First-principles data

r2SCAN50 run on KNa2Sb (space group R3m) finished: calculated minimum direct band gap = 2.413 eV; vs experimental value: KNa2Sb (Fm-3m): band gap 1.0 eV
r2SCAN run on V3W5 (space group Im-3m), ε_biax = +0.75% in the (110) plane finished: cell volume per atom = 14.9 A^3/atom
r2SCAN run on Cs4Sn3PbSb4 (space group P3m1), ε_biax = -0.8% in the (10-10) plane finished: cell volume per atom = 41.8 A^3/atom
GW (G0W0@r2SCAN) run on alpha-quartz GeO2 (space group P3121), +6.75% shear strain between [1-100] and [11-20] finished: calculated minimum direct band gap = 6.468 eV; vs experimental value: unstrained GeO2 (hexagonal, quartz type, P3121): band gap 6.6 eV
r2SCAN run on NdIr2 (space group Fd-3m) finished: net spin moment = 1.01 μB/atom; vs experimental value: saturation moment per atom 0.49 μB (cubic Laves)
r2SCAN run on CaPd3B (space group P4mm) finished: cell volume per atom = 15.6 A^3/atom
r2SCAN run on zinc-blende GaAs (space group F-43m) finished: cell parameter a = 5.667 Å, density = 5.280 g/cm^3, avg. NN distance r_NN = 2.454 Å, As–neighbour distance averaged over the 4 closest atoms = 2.454 Å; vs experimental value: a = 5.653 Å (zincblende, table headed low temperature), density 5.31 g/cm³ (cubic, 298 K)
r2SCAN run on SrLa2SnO6 (space group R-3), -4.5% uniaxial strain along [11-20] finished: calculated band gap = 4.43 eV